{"formula": "Zn5OS4", "sg": "I-4", "case": "carriers: holes", "xc": "PBEsol, with HSE06's band energies", "acoustic phonons' share of the holes' resistance, to the nearest 5% [%]": 10, "holes' density-of-states mass on HSE06's bands [mₑ]": 1.52}
{"formula": "Y2SeS2", "sg": "P-3m1", "case": "carriers: holes", "xc": "PBEsol, with HSE06's band energies", "acoustic phonons' share of the holes' resistance, to the nearest 5% [%]": 0.00, "holes' density-of-states mass on HSE06's bands [mₑ]": 0.41}
{"formula": "wurtzite AlP", "sg": "P63mc", "case": "carriers: holes", "xc": "PBEsol, with HSE06's band energies", "acoustic phonons' share of the holes' resistance, to the nearest 5% [%]": 20, "holes' density-of-states mass on HSE06's bands [mₑ]": 0.97}
{"formula": "CdBeTe2", "sg": "P-4m2", "case": "carriers: holes", "xc": "PBEsol, with HSE06's band energies", "acoustic phonons' share of the holes' resistance, to the nearest 5% [%]": 0.00, "holes' density-of-states mass on HSE06's bands [mₑ]": 0.29}